Formula; Symmetry; Case; Method; Remark; Result
attack of HF(aq) that breaks the Si–N bond of Si(OH)F2-NHSiH3 (a cluster representing silicon nitride); -; extra explicit waters: 3, etchant: 1 M, mechanism: associative; r2SCAN-D4/SMD//B3LYP-D4; "this method missed its lab check; the change with temperature is unreliable; ωB97M-V's Si-N barriers are far below those from measured etch rates"; common logarithm of the transition-state theory (TST) rate per bond per second in 1 molar etchant at 80 °C 7.2
dehydrated a-SiO2 (strained, exposed Si sites, 1.4 free OH nm⁻²); -; "C atom (in C3H8N; bonded to 3 H and N; one of 2 alike) of reacted Hf(NEtMe)4 (split into C6H16HfN2 (on O and Si) and 2 × C3H8N (on Si)), 0.69 nm⁻² coverage"; r2SCAN on r2SCAN+rVV10 geometries; "one small patch, and a learned potential made the glass; the surface is metastable, as it has a lower form; other products may be lower"; "net Bader charge of the carbon atom in the ground state 0.33 e; QTAIM charge of C in the presence of the core hole, including the hole's charge -0.73 e; adsorbate Bader electron gain in the core-hole state (overstates charge transfer) 0.08"
adsorbate-free Mo(110); -; O atom (bonded to Ru) of intact adsorbed RuO4, 0.89 nm⁻² coverage; r2SCAN ΔSCF on r2SCAN+rVV10 geometries; "not checked against measurements; partly dissociated, with a bond stretched by over 18%; at best metastable, as a reacted form is lower"; initial-state component of the O 1s binding energy shift with respect to O bound to Ru in gaseous RuO4, vacuum-referenced by adding the adsorbate-free surface's work function -1.10 eV
monoclinic (P21/c) Hf0.5Zr0.5O2 with Gd on 12.5% of the cation sites, Ge on 6.25% of the cation sites and compensating vacancies on 3.12% of the O sites; -; stress-free, one quasi-random Hf13Zr13Gd4Ge2O62 cell; PBEsol; not checked against measurements; "shortest pseudocubic lattice parameter 5.172 Å; intermediate pseudocubic lattice parameter 5.201 Å; longest pseudocubic lattice parameter 5.293 Å"
W; Im-3m; in uniaxial strain normal to (100), lateral lattice held; r2SCAN; "not checked against measurements; in r2SCAN an instability sets in before the peak"; "theoretical strength σth without Poisson contraction (uniaxial strain, first Cauchy stress peak) 57.3 GPa; engineering tensile strain at peak stress 30 %; ideal-strength-to-longitudinal-modulus ratio (σ_ideal/M) 0.101"
H_i defect in amorphous In-Ga-Zn oxide, cation ratio In:Ga:Zn = 1:3:2; -; sample #6, 168 atoms; r2SCAN; "a learned potential made the glass; not checked against measurements"; "all-O-site mean energy relative to the global minimum found, q = +1 0.79 eV; SD of the energy over all O sites, q = +1 0.37 eV"
surface reaction of acac ligands with adsorbed HCOOH to adsorbed Hacac and HCOO on Ir(211); -; Hacac: acetylacetone (enol), acac: acetylacetonate; r2SCAN+rVV10//rev-vdW-DF2; "the same calculation in rev-vdW-DF2 missed its lab check; the saddle is mainly another motion than the bond's breaking"; ΔE‡ from the separately adsorbed reactants 0.35 eV
LaPtSi2; Cmcm; geometry optimized at the r²SCAN level, axis convention c < a < b; PBEsol; -; "ballistic-limit conductance per cross-sectional area, current crossing the (001) plane 0.498 ×10¹⁵ S/m²; ballistic-limit conductance per cross-sectional area, current crossing the (100) plane 0.500 ×10¹⁵ S/m²; ballistic-limit conductance per cross-sectional area, current crossing the (010) plane 0.301 ×10¹⁵ S/m²; ballistic-limit conductance per cross-sectional area, current crossing the (110) plane 0.493 ×10¹⁵ S/m²; ballistic-limit conductance per cross-sectional area, current crossing the (101) plane 0.494 ×10¹⁵ S/m²; ballistic-limit conductance per cross-sectional area, current crossing the (011) plane 0.493 ×10¹⁵ S/m²"
gas-phase reaction GaH(NMe2)2 → Ga(NMe2)2 + H; -; -; a collision-limit estimate on PBE0-D3(BJ); not checked against measurements; "upper-bound log10 k(p→∞) at 200 °C, with k in s⁻¹ -19.6; upper-bound log10 k(p→∞) at 300 °C, with k in s⁻¹ -13.2; upper-bound log10 k(p→∞) at 400 °C, with k in s⁻¹ -8.8"
methylated silica glass (SiCOH) with three Si atoms per methyl group (simulation cell Si30C10O55H30); -; one Kr atom, at rest in the deepest energy well of a single cell, centered 3.22 Å from the closest atom of the undisturbed matrix, with a closest contact of 3.28 Å between Kr and H; r2SCAN+rVV10; the glass is a bond-switching model; "highest harmonic eigenfrequency of the guest with the glass immobilised 30 cm⁻¹; rigid-host harmonic frequency ω of guest mode 2 (in descending order of frequency) 30 cm⁻¹; 3rd highest harmonic normal-mode frequency of the gas species with the glass network fixed 20 cm⁻¹"
amorphous In-Ga mixed oxide with a molar In-to-Ga ratio of 1:1; -; "O atom (neighbours Ga at 1.87 Å (which has 5 O), Ga at 1.89 Å (5 O), In at 2.07 Å (5 O); 3.64 Å from the defect) at an O vacancy (charge +2; the missing O was bonded to 3 In; nearest metals In at 1.9 Å, In at 2.3 Å, In at 2.4 Å, In at 3.1 Å and Ga at 3.2 Å), spectral broadening 1 eV, measured ZnO peak used as the energy calibration standard"; LAK with a full core hole on r2SCAN geometries; "not checked against measurements; a learned potential made the glass"; "O K-edge XAS peak cross-section (1st of 2 peaks) 0.93 Mb; oxygen K-edge photoabsorption cross section at peak 2 of 2 0.64 Mb"
the gas-phase reaction Ru(C2H5)Cp(CO)2 + cyclo[CH2SiH2CH2SiH2] → Ru(CH2SiH2CH2SiH2CH2CH3)Cp(CO)2; -; "second reactant: a molecular model of a carbosilane ring of two Si; surface modeled: a low-k organosilicate"; ωB97X-D3(BJ); -; "entropy change at 298 K and 1 bar from the separated reactants to the singlet activated complex of step 1 of 2 -184.9 J/(mol K); ΔZPVE (TS minus isolated reactants, singlet PES, step 1 of 2) 0.7 kJ/mol"
amorphous indium gallium zinc oxide with an atomic ratio of In:Ga:Zn = 1:1:4; -; "H atom (of a hydroxyl; nearest O at 0.972 and 1.99 Å; its O has Zn at 2.02 Å (which has 4 O), Zn at 2.27 Å (5 O), In at 2.30 Å (6 O)) at interstitial H (charge -1; as a hydroxyl; nearest metals Zn at 2.5 Å, In at 2.5 Å, Zn at 2.6 Å, Zn at 2.6 Å and In at 2.7 Å)"; HSE06 on r2SCAN geometries; "such values missed their lab check, which had only other elements; a learned potential made the glass; it may ionize in a larger cell; metals trap two of the electrons, and in HSE06 such forms are almost never as stable as charge +1; includes a lasting rearrangement of the glass"; "nuclear quadrupole coupling constant C_Q of ²H 0.275 MHz; η (EFG) 0.01"
polar orthorhombic (Pca21) ZrO2 with Bi on 18.8% of the cation sites and compensating vacancies on 4.69% of the O sites; -; fully relaxed, single Zr26Bi6O61 SQS; r2SCAN; a more distorted form of the stress-free polar phase is lower; "mean static dielectric constant at fixed strain 30.3; κ along the long axis a (static, fixed strain) 25.7; static dielectric tensor component ε22 at constant strain 31.2; static dielectric constant parallel to the polarization axis c at constant strain 34.0"
LaF3(0001) facet; -; reaction La(CH3)2* + F* + CH4(g) → La(CH3)3* + HF(g) at a top La atom (originally bonded to 9 F), A = 1.33 nm² per surface cell; HSE06-D3(BJ)//r2SCAN+rVV10; not checked against measurements; energy change on ligand uptake 3.32 eV
pair of neutral Cr and Ir atoms in vacuum; -; most stable electronic state found, E = 0 for the dissociated atoms; scalar-relativistic MP2; "not checked against measurements; lacks spin-orbit coupling, which matters here; less sure, as one determinant describes the pair poorly"; interatomic potential energy U(r) at r = 2 Å -1.346 eV
Ru; P6_3/mmc; interstitial carbon at the prism-plane ⟨a⟩-type edge dislocation, b = 1/3⟨11-20⟩, line direction [0001], slip plane (1-100), one defect per 8.5 Å of dislocation line; RPBE on PBEsol geometries; the same calculation in r2SCAN missed its lab check in other metals; defect–dislocation interaction energy, with attraction counted as positive 1.39 eV
an O vacancy near the interface of amorphous SiO2 on amorphous InGaZnO4; -; 5.5 Å into the amorphous SiO2 from interface 1, total charge +1, reaction: among the atoms of Si-H-Si, a step that breaks O-Si and Si-H and forms In-O, O-H and Si-Si; HISS + transition-state theory with a kT/h prefactor; "one path at one site in one model; a more direct path may be much lower; not checked against measurements"; "log10 kf (kf in s⁻¹, ZPE-corrected) at 125 °C -57.7; log10 kf (kf in s⁻¹, ZPE-corrected) at 400 °C -28.6; log10(k_reverse [s⁻¹]) at 125 °C, incl. ZPE -34.3; log10(k_reverse [s⁻¹]) at 400 °C, incl. ZPE -14.8"
the gas-phase dissociative electron attachment e⁻ + Pb(OH)2 → Pb(OH) + OH⁻; -; -; PBE0-D3(BJ)//ωB97X-D3(BJ); not checked against measurements; thermodynamic threshold (T = 0 K) 1.72 eV
4H-SiC (P63mc) with P on 0.781% of the Si sites (3.8×10²⁰ cm⁻³); -; periodic array of neutral dopants, site beside 4 C (quasi-cubic), at the undoped r2SCAN lattice, site symmetry 3m, no spin-orbit coupling; r2SCAN; "not checked against measurements; another form is close in energy, and other methods may prefer it"; "band velocity at the Fermi surface normalized to the undoped band's (corrected for the dopant array's band folding) 0.99; fraction of spectral weight remaining in the unfolded band at the Fermi surface (FS) 87 %; P character of the band at the Fermi surface 2.2 %; fraction of the band on the replaced host atom prior to doping, at the Fermi surface 0.5 %"
reaction SiCl* → Cl* + Si* on Mo/Si-terminated tetragonal MoSi2(110); -; -; harmonic transition-state theory on optB88-vdW//rev-vdW-DF2; "the same calculation in rev-vdW-DF2 missed its lab check on barriers; an earlier saddle may be higher"; "log10 of the forward rate constant in s⁻¹ at 200 °C 12.1; log10 of the forward rate constant in s⁻¹ at 300 °C 12.1; log10 of the forward rate constant in s⁻¹ at 400 °C 12.2; log10 of the site-normalized backward rate constant in s⁻¹ at unit coverages, 300 °C 8.4"
Al2O3 on Si(001); -; "Si atom (bonded to 2 O at 1.59 to 1.73 Å and 2 Si at 2.39 to 2.42 Å; 0.3 Å into the Si from the interface) in a stack"; PBEsol ΔSCF on HSE06 geometries; "atoms' shifts narrowly missed their lab check; one small model of the interface; the frozen core made Si's shifts 12% too large in test molecules"; "ΔBE(Si 2p) vs. the mean in the Si interior 1.59 eV; initial-state ΔBE(Si 2p) vs. mean line in the Si interior 1.01 eV; ΔBE(Si 2p) from final-state screening (vs. silicon interior average) 0.58 eV"
β-Si3N4; -; Fe dopant on a Si site (FeSi), charge state -1, 5 unpaired electrons, free-carrier scattering neglected, defect concentration 1 × 10²⁰ cm⁻³; r2SCAN + T-matrix and Boltzmann transport; "this method missed its lab check on dopants that give free carriers; the defect's scattering is probably a little low; leaves out scattering by the defect's spin or reorientation; this method makes the pure crystal's conductivity far too high"; "lattice thermal conductivity perpendicular to the c axis at 300 K 75.0 W m-1 K-1; c-axis lattice thermal conductivity κL at 300 K 134 W m-1 K-1"
Cl:Si(001)-2×1; -; band of the Ge-Cl stretch of Cl bonded to Ge (one mode per cell) at the reacting site before the step SiCl2(g) + Cl* → SiCl3* (at a surface Ge atom next to Ge), A_cell = 2.4 nm²; PBEsol; not checked against measurements; per-cell infrared absorption intensity for light polarized normal to the surface 7.5 km/mol
attack of H2SO4(aq) that breaks the Si–N bond of Si(OH)3-N(SiH3)2 (a cluster representing silicon nitride); -; with 3 extra water molecules treated explicitly, 1 mol L⁻¹ preassembled etchant, via an associative pathway; ωB97M-V/SMD//B3LYP-D4; "this method missed its lab check; ωB97M-V's Si-N barriers are far below those from measured etch rates"; "Gibbs energy of activation at 25 °C taken as the largest increase from the reactants or any preceding minimum 41.8 kJ/mol; lg(k/s⁻¹) per bond from Eyring theory at 25 °C and c(preassociated etchant) = 1 mol/L 5.5"
InGaZnO4; P2/m; zinc–oxygen divacancy (VZn–VO), cations ordered, energetically most favourable configuration at each charge; HSEsol; not checked against measurements; "lowest principal value of the elastic dipole tensor for q = +2, EF = E_VBM (positive = expansive) -4.4 eV; P2 (principal elastic dipole components ordered P1 ≤ P2 ≤ P3, positive = expansive), q = +2, EF = E_VBM 4.2 eV; P_max(q = +2, EF = E_VBM), largest eigenvalue of the elastic dipole tensor (positive = expansion) 10.1 eV"
gaseous AlMeCl2(NHMe2); -; -; PBE0-D3(BJ); -; "molecular dipole moment 6.19 D; energy of the highest-lying occupied molecular orbital -7.85 eV; theoretical ΔE_HOMO-LUMO 7.18 eV; ZPVE 355.8 kJ/mol; entropy at 298 K and standard pressure 436 J/(mol K); harmonic wavenumber of the strongest infrared band 516 cm⁻¹"
amorphous In-Ga-Zn oxide (In:Ga:Zn = 2:3:1); -; "13 O atoms (those within 4 Å of the defect) at an O vacancy holding one H (charge +1; as H on metal; the missing O was bonded to 2 In and 1 Ga; nearest metals Ga at 1.7 Å, In at 2.1 Å, In at 3.3 Å, In at 3.5 Å and Ga at 3.6 Å)"; r2SCAN; "not checked against measurements; a learned potential made the glass; without the cell's charged background, about 0.2 eV higher per unit of positive charge"; site-averaged initial-state O 1s CLBE shift relative to the same sites without the defect 0.08 eV
gaseous Ta(NEt2)3; -; name: tris(diethylamido)tantalum; ωB97M-V without VV10//ωB97X-D3(BJ); not checked against measurements; average static electronic dipole polarizability 35.0 Å^3
gaseous MoF(OH)⁻; -; sextet, anion of: fluoro(hydroxo)molybdenum; B2GP-PLYP-D3(BJ)//ωB97X-D3(BJ); "the doublet is spin-contaminated, so the true gap may differ much; a ground state's spin is unsure"; ΔEel(S = 5/2 → S = 1/2) 0.49 eV
the gas-phase reaction Hf(OMe)3(SH) → Hf(OMe)3 + SH; -; -; PBE0-D3(BJ); not checked against measurements; "bond dissociation enthalpy at 298 K 392.3 kJ/mol; ΔS of reaction at T = 298 K and p = 1 bar 175 J/(mol K)"
third transition state in the aqueous cleavage of the Si-N bond of SiF3-NH2 (a cluster model of silicon nitride) by water; -; "3 further explicit waters, in pure water, associative path; at this point: 2 H transfers"; ωB97M-V/SMD//B3LYP-D4; -; "Si(central)–N(leaving) Wiberg index 0.71; IAO-derived charge of the silicon center 1.97 e; net atomic charge of the leaving N from IAO population analysis -1.00 e"